First-principles data

RbNaLi$_{2}$Se$_{2}$ (space group P4mm, tetragonal) by PBEsol → bulk modulus 21 GPa
Li$_{2}$AcAlTeSe$_{2}$S (space group P1, triclinic) by PBEsol → bulk modulus 45 GPa
NiTa (space group P4/nmm) by SevenNet-l3i5 (machine-learned potential) → bulk modulus 246 GPa
NiCu$_{2}$Zn (space group P4/mmm, tetragonal) by PBEsol → bulk modulus 169 GPa
InSbSSe2 (space group P3m1) by HSE06+D3(BJ) → bulk modulus 45 GPa
In6PSb4As (space group C2) by PBEsol → bulk modulus 48 GPa
SiCO$_{4}$ (space group C222$_{1}$, orthorhombic) by PBEsol → bulk modulus 53 GPa
CaMg$_{3}$O$_{4}$ (space group Cmmm, orthorhombic) by PET-OMAD-S (machine-learned potential) → bulk modulus 139 GPa
La$_{2}$Ni$_{8}$PtSi (space group Immm, orthorhombic) by SevenNet-0 (machine-learned potential) → bulk modulus 133 GPa
HfZrV2Si2 (space group I4mm) by PBEsol → bulk modulus 169 GPa
Li$_{2}$SrTiO$_{4}$ (space group I-42m, tetragonal) by rigid-ion Morse (force field) → bulk modulus 82 GPa
CaYSeS (space group R3m) by MACE-MPA-0 (machine-learned potential) → bulk modulus 66 GPa